{"formula": "HfF4(-111)", "case": "reaction Hf(C2H5)* + F* + Zn(C2H5)2(g) → Hf(C2H5)2* + ZnF(C2H5)(g) at a top Hf atom (originally bonded to 6 F), 1.78 nm² cell", "xc": "HSE06-D3(BJ)//r2SCAN+rVV10", "remark": "not checked against measurements", "reaction energy of the ligand's uptake [eV]": 1.10}
{"formula": "fluorinated monoclinic HfO2(-111), with 18.3 F per nm²", "case": "reaction Hf(tfac)* + F* + Htfac(g) → Hf(tfac)2* + HF(g) (tfac = trifluoroacetylacetonate) at a top Hf atom (originally bonded to 6 F; already out on the surface, 6.3 Å from its lattice site), in a rebuilt form of the surface, 1.31 nm² cell", "xc": "HSE06-D3(BJ)//r2SCAN+rVV10", "remark": "not checked against measurements; crowded by its periodic images; the surface has many rebuilt forms, and lower ones may exist; the surface is metastable, as it has a lower form", "reaction energy of the ligand's uptake [eV]": -0.65}
{"formula": "hexacoordinate site on the (100) face of ScF3", "case": "reaction ScBr* + F* + SiBr4(g) → ScBr2* + SiFBr3(g) at a top Sc atom (originally bonded to 6 F), 1.62 nm² surface cell", "xc": "rev-vdW-DF2//r2SCAN+rVV10", "remark": "not checked against measurements", "reaction energy of the ligand's uptake [eV]": -0.29}
{"formula": "BaF2 (111) surface", "case": "reaction Ba* + F* + H2(g) → BaH* + HF(g) at a top Ba atom (originally bonded to 7 F), 1.48 nm² surface cell", "xc": "RPBE//r2SCAN+rVV10", "remark": "not checked against measurements", "reaction energy of the ligand's uptake [eV]": 2.31}
{"formula": "(0001) surface of GaN with an F : top-Ga ratio of 3 : 4", "case": "reaction GaBr2* + F* + HBr(g) → GaBr3* + HF(g) at a top Ga atom (originally bonded to 3 N and 3 F), 1.40 nm² surface cell", "xc": "RPBE//r2SCAN+rVV10", "remark": "not checked against measurements; a state may be metastable; the polar slab has an unscreened field", "reaction energy of the ligand's uptake [eV]": -0.27}
{"formula": "NiF2(110)", "case": "reaction Ni* + TMEDA(g) → Ni(TMEDA)* (TMEDA = tetramethylethylenediamine) at a top Ni atom (originally bonded to 5 F), 1.20 nm² cell", "xc": "ωB97M-V//r2SCAN+rVV10", "remark": "not checked against measurements", "reaction energy of the ligand's uptake [eV]": -3.08}
{"formula": "m-HfO2(-111) chlorinated to 9.2 Cl per nm²", "case": "reaction Hf(acnac)2* + Cl* + Hacnac(g) → Hf(acnac)3* + HCl(g) (acnac = 4-iminopent-2-en-2-olate) at a top Hf atom (originally bonded to 4 O and 3 Cl), 1.31 nm² surface cell", "xc": "ωB97M-V//r2SCAN+rVV10", "remark": "not checked against measurements; includes the strain of a crowded layer; may include a rearrangement of the surface", "reaction energy of the ligand's uptake [eV]": 0.23}
{"formula": "sixfold-coordinated site on the α-AlF3 (01-12) surface", "case": "reaction Al* + F* + SiI4(g) → AlI* + SiFI3(g) at a top Al atom (originally bonded to 6 F), 1.92 nm² surface cell", "xc": "rev-vdW-DF2//r2SCAN+rVV10", "remark": "not checked against measurements", "reaction energy of the ligand's uptake [eV]": 0.01}